DFT results

Calculations on CaLaH3F2 (P-4m2) with DFT (PBEsol) yield a bulk modulus K of 83 GPa. With Boltzmann equation in PET-MAD, on a structure that the potential relaxed and DFT didn't, we obtain for ordered Mg₀.₇₅Cd₀.₂₅Sb₂ (No. 21) (temperature: 300) a relative contribution of four-phonon processes to the scattering of heat-carrying modes at room temperature, from the Boltzmann transport equation with a machine-learned potential of 12.1 %, a κ-weighted median phonon MFP (MLIP, BTE, 300 K) of 68.0 nm, a 300 K lattice thermal conductivity (LTC) along a from the Peierls–Boltzmann equation using a machine-learned potential of 1.98 W/mK, a lattice thermal conductivity κb at room temperature from BTE calculations with an ML potential of 1.84 W/mK and a c-axis phonon thermal conductivity κph at room temperature (Boltzmann transport equation, MLFF) of 2.32 W/mK. Calculations on Ru₂B₃ (No. 194) with r2SCAN meta-GGA yield an E_f of -0.36 eV per atom. With perturbation theory (r²SCAN), we obtain for stannite-type CuZn₂GaSe₄ an ion-clamped dielectric constant passed to AMSET of 7.7. Calculations on Sr₄Ga₈Ge₁₅ (No. 121) with r²SCAN+rVV10 yield a net magnetization of 0.00 Bohr magnetons per atom. With DFT (PBEsol), we obtain for TaReNiB2 (Imm2) a net magnetization of 0.00 Bohr magnetons per atom. With r2SCAN meta-GGA, we obtain for HoVB₄ (No. 191) a ρ(300 K) for 8 nm × 8 nm wire from r2SCAN of 23.3 μΩ-cm. With r2SCAN meta-GGA, we obtain for the (001) facet of white tin (elemental tin) a surface formation energy of 0.48 J/m2. In the lab, Sn (I41/amd) shows a mean surface energy of 0.68 J/m² (solid at melting point).